Computed values

cubic Laves phase SrPd2 [Fd-3m], (110) surface, ending in half a plane of Pd over SrPd
functional: r2SCAN
electron work function: 3.43 eV

BaCaAu3 [Cmcm], (010) surface, outermost layer Ca, subsurface Au
functional: r2SCAN
electron work function: 2.74 eV

La3MgO [Pm-3m], (100) surface, outermost layer LaMg, subsurface La2O
functional: r2SCAN+rVV10
electron work function: 2.75 eV

La2RhAl3 [P63/mmc], (0001) surface, ending in La over 3 Al
functional: r2SCAN
electron work function: 1.75 eV

SrPdGa3 [Cmcm], (001) surface, ending in 2 Ga over SrPdGa
functional: r2SCAN
electron work function: 4.18 eV

Y6RhSb2 [P-62m], (0001) surface, ending in Y3Rh over Y3Sb2
functional: r2SCAN+rVV10
electron work function: 3.25 eV

InGeTe2 [R-3m], (10-11) surface, outermost layer a half layer of Ge, subsurface Te
functional: r2SCAN+rVV10
electron work function: 4.44 eV

Sr2IrO4 [I4/mmm], (101) surface, ending in O over Sr
functional: r2SCAN
electron work function: 3.83 eV